First-principles data

cryolite-type CuF6Na3 by r2SCAN+rVV10 → elongation of the equilibrium crystal shape 1.037, flatness of the crystal's equilibrium form 1, Wulff area fraction of the main facet family 25 %, average surface energy of the equilibrium crystal shape 0.67 J/m², 5 nm particle formation energy -2.498 eV atom⁻¹, sphericity Ψ of the equilibrium particle shape 0.94
Ca4O9Ta2 (P-3c1) by r2SCAN → elongation of the equilibrium crystal shape 1, flatness of the crystal's equilibrium form 1.3, average surface energy of the equilibrium crystal shape 1.08 J/m², 5 nm particle formation energy -3.216 eV atom⁻¹, sphericity Ψ of the equilibrium particle shape 0.91
O3RuSr (Pnma) by r2SCAN → elongation of the equilibrium crystal shape 1.07, flatness of the crystal's equilibrium form 1.033, Wulff area fraction of the main facet family 25 %, average surface energy of the equilibrium crystal shape 1.34 J/m², 5 nm particle formation energy -1.924 eV atom⁻¹, sphericity Ψ of the equilibrium particle shape 0.95
La4O13Si3Sr (P-3) by r2SCAN → elongation of the equilibrium crystal shape 1, flatness of the crystal's equilibrium form 1.39, Wulff area fraction of the main facet family 31 %, average surface energy of the equilibrium crystal shape 1.113 J/m², 5 nm particle formation energy -3.438 eV atom⁻¹, sphericity Ψ of the equilibrium particle shape 0.92
GeNi6Sc12 (Im-3) by r2SCAN → elongation of the equilibrium crystal shape 1, flatness of the crystal's equilibrium form 1, Wulff area fraction of the main facet family 46 %, average surface energy of the equilibrium crystal shape 1.40 J/m², 5 nm particle formation energy -0.208 eV atom⁻¹, sphericity Ψ of the equilibrium particle shape 0.98
Ag6O8Te (R-3) by r2SCAN → elongation of the equilibrium crystal shape 1, flatness of the crystal's equilibrium form 1.26, Wulff area fraction of the main facet family 41 %, average surface energy of the equilibrium crystal shape 0.55 J/m², 5 nm particle formation energy -0.317 eV atom⁻¹, sphericity Ψ of the equilibrium particle shape 0.933
bixbyite In2O3 (Ia-3) by r2SCAN → elongation of the equilibrium crystal shape 1, flatness of the crystal's equilibrium form 1, Wulff area fraction of the main facet family 99 %, average surface energy of the equilibrium crystal shape 1.016 J/m², 5 nm particle formation energy -1.733 eV atom⁻¹, sphericity Ψ of the equilibrium particle shape 0.85
CdZr (P4/nmm) by r2SCAN → elongation of the equilibrium crystal shape 1, flatness of the crystal's equilibrium form 1.41, Wulff area fraction of the main facet family 28 %, average surface energy of the equilibrium crystal shape 1.27 J/m², 5 nm particle formation energy 0.089 eV atom⁻¹, sphericity Ψ of the equilibrium particle shape 0.93
Co2NZr4 (Fd-3m) by r2SCAN → elongation of the equilibrium crystal shape 1, flatness of the crystal's equilibrium form 1, average surface energy of the equilibrium crystal shape 2.108 J/m², 5 nm particle formation energy -0.464 eV atom⁻¹, sphericity Ψ of the equilibrium particle shape 0.98
K2Dy4Cu4S9 (C2/m) by r2SCAN+rVV10 → elongation of the equilibrium crystal shape 1.038, flatness of the crystal's equilibrium form 1.09, Wulff area fraction of the main facet family 52 %, average surface energy of the equilibrium crystal shape 0.66 J/m², 5 nm particle formation energy -1.558 eV atom⁻¹, sphericity Ψ of the equilibrium particle shape 0.87
NiAs-type IrSb by r2SCAN → elongation of the equilibrium crystal shape 1.35, flatness of the crystal's equilibrium form 1, Wulff area fraction of the main facet family 34 %, average surface energy of the equilibrium crystal shape 1.09 J/m², 5 nm particle formation energy -0.062 eV atom⁻¹, sphericity Ψ of the equilibrium particle shape 0.94
scheelite GeHfO4 by r2SCAN+rVV10 → elongation of the equilibrium crystal shape 1, flatness of the crystal's equilibrium form 1.25, Wulff area fraction of the main facet family 21 %, average surface energy of the equilibrium crystal shape 1.792 J/m², 5 nm particle formation energy -2.759 eV atom⁻¹, sphericity Ψ of the equilibrium particle shape 0.95
Bi2Mn2O7 (Fd-3m) by r2SCAN → elongation of the equilibrium crystal shape 1, flatness of the crystal's equilibrium form 1, average surface energy of the equilibrium crystal shape 0.699 J/m², 5 nm particle formation energy -1.586 eV atom⁻¹, sphericity Ψ of the equilibrium particle shape 0.94
1:2 ordered perovskite Ba3Nb2NiO9 by r2SCAN → elongation of the equilibrium crystal shape 1, flatness of the crystal's equilibrium form 1.198, Wulff area fraction of the main facet family 51 %, average surface energy of the equilibrium crystal shape 1.04 J/m², 5 nm particle formation energy -2.850 eV atom⁻¹, sphericity Ψ of the equilibrium particle shape 0.94
Au3Co5 (Cmmm) by r2SCAN → elongation of the equilibrium crystal shape 1.014, flatness of the crystal's equilibrium form 1.01, Wulff area fraction of the main facet family 46 %, average surface energy of the equilibrium crystal shape 1.51 J/m², 5 nm particle formation energy 0.347 eV atom⁻¹, sphericity Ψ of the equilibrium particle shape 0.95
BiSc4Te3 (I4/mmm) by r2SCAN+rVV10 → elongation of the equilibrium crystal shape 1, flatness of the crystal's equilibrium form 1.11, Wulff area fraction of the main facet family 64 %, average surface energy of the equilibrium crystal shape 0.56 J/m², 5 nm particle formation energy -1.056 eV atom⁻¹, sphericity Ψ of the equilibrium particle shape 0.80